Simulation summary

- bare W(110), (cyclopentadienyl)trimethoxohafnium adsorbed on a full inhibitor layer of butanethiol (bound by BuSH → C4H9S* + ½ H2; 6.1 per nm²), 1.48 nm² cell: rev-vdW-DF2//r2SCAN+rVV10 (remark: not checked against measurements) E_ads of the molecule (negative = bound) -0.38 eV
- amorphous Si3N4 surface with 4.3 NH2 nm⁻² and 4.3 NH nm⁻², (1,3-cyclohexadiene)(methylcyclopentadienyl)iridium adsorbed, 1.16 nm² surface unit cell: HSE06-D3(BJ)//r2SCAN+rVV10 (remark: not checked against measurements; one patch of a glass that a learned potential made; the slab has a lower form) E_ads of the molecule (negative = bound) -1.07 eV
- clean TiN(100) surface, bis(1-dimethylamino-2-propoxo)copper adsorbed on a full inhibitor layer of aniline (bound by aniline → C6H6N* + ½ H2; 4.5 per nm²), 1.78 nm² surface unit cell: optB88-vdW//r2SCAN+rVV10 (remark: not checked against measurements; its electronic state is in doubt) E_ads of the molecule (negative = bound) -0.98 eV
- amorphous SiO2 with 4.1 OH/nm², tetrakis(dimethylamido)hafnium adsorbed on a full inhibitor layer of (dimethylamino)dimethyl(octyl)silane (bound by SiMe2(nOct)(NMe2) + H* → SiC10H23* + C2H7N; 2.8 per nm²), 1.45 nm² surface unit cell: r2SCAN+rVV10 (remark: not checked against measurements; one patch of a glass that a learned potential made; the slab has a lower form) E_ads of the molecule (negative = bound) -1.02 eV
- clean (110) surface of molybdenum, Mo(CO)6 adsorbed on a full inhibitor layer of benzenethiol (bound by PhSH → C6H5S* + ½ H2; 2.0 per nm²), less one molecule per cell,, 1.54 nm² surface unit cell: r2SCAN+rVV10 (remark: not checked against measurements; the adsorbed molecule has taken so much charge that it has all but reacted) E_ads of the molecule (negative = bound) -5.26 eV
- clean (111) surface of copper, (cyclopentadienyl)trimethoxohafnium adsorbed on a full inhibitor layer of aniline (bound by aniline → C6H6N* + ½ H2; 5.4 per nm²), less one molecule per cell,, 1.48 nm² surface unit cell: r2SCAN+rVV10 (remark: not checked against measurements) E_ads of the molecule (negative = bound) -0.63 eV
- bare Ru(0001), HfCl4 adsorbed on a full inhibitor layer of (dimethylamino)dimethyl(octyl)silane (bound by SiMe2(nOct)(NMe2) → SiC12H28N* + ½ H2; 1.9 per nm²), 1.57 nm² cell: r2SCAN+rVV10 (remark: not checked against measurements; it binds more strongly between the inhibitors; the inhibitors move aside, over an unknown barrier) E_ads of the molecule (negative = bound) -0.58 eV
- Si0.5Ge0.5(100):OH,H with OH on Si and H on Ge in each dimer, alternating sides along the row, MoOCl4 adsorbed, 1.22 nm² surface unit cell: optB88-vdW//r2SCAN+rVV10 (remark: not checked against measurements; an electron probably moves on adsorption; one random arrangement of the alloy) E_ads of the molecule (negative = bound) -1.81 eV
- clean CoSi2(111) whose top three atomic planes are Si, Co and Si, in that order, tricarbonyl(trimethylenemethane)ruthenium adsorbed, 1.10 nm² surface unit cell: RPBE//r2SCAN+rVV10 (remark: not checked against measurements; a lower, reacted state exists; includes a rearrangement of the surface; the adsorbed molecule has a nearly broken bond) E_ads of the molecule (negative = bound) -0.44 eV
- amorphous HfO2 with 6.7 OH/nm², (cyclopentadienyl)trimethoxohafnium adsorbed on a full inhibitor layer of (dimethylamino)trimethylsilane (bound by SiMe3(NMe2) + H* → SiC3H9* + C2H7N; 2.5 per nm²), less one molecule per cell,, 1.19 nm² surface unit cell: r2SCAN+rVV10 (remark: not checked against measurements; one patch of a glass that a learned potential made) E_ads of the molecule (negative = bound) -1.62 eV
- native oxide of Co metal (wurtzite CoO(0001) model, 5.7 bridging OH groups per nm²), bis(ethylcyclopentadienyl)ruthenium adsorbed on a full inhibitor layer of butylphosphonic acid (bound by BuPO3H2 → PC4H10O3* + H*; 2.8 per nm²), less one molecule per cell,, 1.40 nm² surface unit cell: optB88-vdW//r2SCAN+rVV10 (remark: not checked against measurements; this method nearly closes the oxide's gap) E_ads of the molecule (negative = bound) -1.42 eV
- Ru(chd)(CO)2*-decorated amorphous Al2O3 (7.2 OH per nm²), made by Ru(chd)(CO)3 → Ru(chd)(CO)2* + CO, H2 adsorbed, 1.11 nm² surface unit cell: HSE06-D3(BJ)//r2SCAN+rVV10 (remark: not checked against measurements; one patch of a glass that a learned potential made; the slab has a lower form) E_ads of the molecule (negative = bound) -0.12 eV
- amorphous Ta2O5 with adsorbed O-Ru(EtCp)* (OH density 4.7 per nm²) from the reaction of Ru(EtCp)(NC4H4) with O-H* that releases pyrrole (C4H4NH), H2 adsorbed, 1.27 nm² surface unit cell: HSE06-D3(BJ)//r2SCAN+rVV10 (remark: not checked against measurements; one patch of a glass that a learned potential made; the slab has a lower form) E_ads of the molecule (negative = bound) -0.38 eV
- bare (001) face of TiSi2 in the C54 structure (Strukturbericht notation), MoO2Cl2 adsorbed on a full inhibitor layer of bis(dimethylamino)dimethylsilane (bound by SiMe2(NMe2)2 → SiC4H12N* + C2H6N*; 1.3 per nm²), less one molecule per cell,, 1.57 nm² surface unit cell: optB88-vdW//r2SCAN+rVV10 (remark: not checked against measurements; its electronic state is in doubt; the slab has a lower form) E_ads of the molecule (negative = bound) -4.86 eV